DFT results

According to LDA on r2SCAN+rVV10 geometries, V_O at a (110) 180° domain wall in tetragonal PbTiO3 (a and b fixed to the SrTiO3 lattice, q = +2, defect site (0.5, 0.5, 0) in the paraelectric reference cell, 91 Å² of wall per defect) (remark: not checked against measurements; uncorrected for its images' field, which can attract the wall; may not be converged with the cell's length) has a barrier for the wall to step through the defect (easier direction) of 0.046 eV, a barrier for the wall to step through the defect (harder direction) of 0.047 eV, a highest overall climb for the wall to pass the defect (easier direction) of 0.633 eV and a highest overall climb for the wall to pass the defect (harder direction) of 0.637 eV.
At the LDA on r2SCAN+rVV10 geometries level, F in place of O at the 180° domain wall on (010) in polar orthorhombic (Pca21) HfO2 (with the tetragonal pattern kept and the polar layers in register, charge +1, defect at (0.25, 0.25, 0.25) of the non-polar parent's cell, 4-fold O site, one defect per 53 Å² of wall, wall moving with oxygen staying in its cation tetrahedron) (remark: not checked against measurements; uncorrected for its images' field, which can attract the wall; may be far too low, as this method favours a form midway through the step) shows a barrier for the wall to step through the defect (easier direction) of 0.014 eV and a barrier for the wall to step through the defect (harder direction) of 0.422 eV.
At the r2SCAN on r2SCAN+rVV10 geometries level, Cd substituting for Zn at the 180° domain wall on (21-30) in wurtzite ZnO (IDB*-type boundary kinked every 2½ cells, advancing by displacement of its kinks, defect in the 0 charge state, 89 Å² of wall per defect) (remark: not checked against measurements) shows a barrier for the wall to step through the defect (easier direction) of 0.419 eV, a barrier for the wall to step through the defect (harder direction) of 0.422 eV, a highest overall climb for the wall to pass the defect (easier direction) of 0.564 eV, a highest overall climb for the wall to pass the defect (harder direction) of 0.591 eV and a barrier for the same area of wall without the defect of 0.486 eV.
According to HSE06 on r2SCAN+rVV10 geometries, Sr replacing Pb at the 180° (110) DW in tetragonal-phase PbTiO3 (a and b fixed to the SrTiO3 lattice, q = 0, defect site (0, 0, 0) in the paraelectric reference cell, 91 Å² of wall per defect) (remark: not checked against measurements; may not be converged with the cell's length) has a barrier for the wall to step through the defect (easier direction) of 0.373 eV, a barrier for the wall to step through the defect (harder direction) of 0.374 eV, a highest overall climb for the wall to pass the defect (easier direction) of 0.534 eV, a highest overall climb for the wall to pass the defect (harder direction) of 0.534 eV and a barrier for the same area of wall without the defect of 0.432 eV.
According to r2SCAN+rVV10, Mg in place of Hf at the 180° domain wall on (010) in polar orthorhombic (Pca21) HfO2 (with the tetragonal pattern kept and the polar layers in register, charge -2, defect at (0, 0, 0) of the non-polar parent's cell, one defect per 53 Å² of wall, wall moving with oxygen staying in its cation tetrahedron) (remark: not checked against measurements; uncorrected for its images' field, which can attract the wall) has a barrier for the wall to step through the defect (easier direction) of 0.166 eV, a barrier for the wall to step through the defect (harder direction) of 0.371 eV, a highest overall climb for the wall to pass the defect (easier direction) of 0.467 eV and a highest overall climb for the wall to pass the defect (harder direction) of 0.480 eV.